First-principles data

strontium nickel copper antimonide (Sr2NiCuSb2) [P-6m2], (0001)-plane biaxial strain: -1.2% by r2SCAN -> volume 25.3 A^3/atom
InGaNSb [Pmn21] by PET-OMat-S (machine-learned potential) (remark: doubtful: it relaxed to a cell whose proportions differ from the given one's by over 8%) -> volume 21.0 A^3/atom
zinc hafnium tin oxide (Zn2HfSnO6) [P21/c] by MACE-MPA-0 (machine-learned potential) -> volume 11.5 A^3/atom
strontium lead sulfide (SrPb3S4) [R-3m] by LDA -> volume 25.4 A^3/atom